Calculated properties

According to DSH, the In_Zn defect (site 5 of 7) in CdZn7Te8 [P3m1] (1/21 substitution) (remark: doubtful) has a net spin moment of the cell of 1 μB.
According to r2SCAN+rVV10, a neutral Cd vacancy in RaCdSbF [P4/nmm] (32-atom cell, from the pure elements) (remark: doubtful) has a defect formation energy of 1.35 eV.
According to MS-PBEl, a neutral Se vacancy in a sheet of Sn3S4Se2 (36-atom cell) (remark: doubtful) has a net spin moment of the cell of 0.500 μB and a largest spin moment on one atom of 0.034 μB.
At the DFT-r2SCAN level, H substituting for O (site 4 of 6) in MgO [P3m1] (1 in 24) shows a lattice constant a of 3.280 Å, a lattice constant c of 15.46 Å, a mean distance from the doped site to its 4 nearest neighbours of 2.122 Å and a change in volume per atom of 1.337 %.
According to DFT (LDA), the (100) surface of PbB2Se4 [I422] (11.1 Å film) has an ionization potential of 5.68 eV.
At the SevenNet-l3i5 (machine-learned potential) level, TiMo3N4 [P63/mmc] shows an elastic constant C44 of 117.7 GPa and a Poisson's ratio (Hill average) of 0.336.
According to DFT-r2SCAN, the neutral V_Cd defect in CdHg3S2Te2 [R3m] (32-atom simulation cell) has a mean outward shift of the defect site's first shell of neighbours of -0.313 Å and a largest shift of a host atom of 0.325 Å.
According to DFT-HSE06, the H_O defect (site 2 of 5) in silica (SiO2) [Cmc21] (1/16 substitution) has a calculated widest gap near the Fermi level of 4.240 eV, a calculated gap between filled and empty levels of 2.231 eV, a net spin moment of the cell of 1 μB and a largest spin moment on one atom of 0.098 μB. As measured, undoped SiO2 (amorphous, fused silica) has a band gap of 9.0 eV (298 K).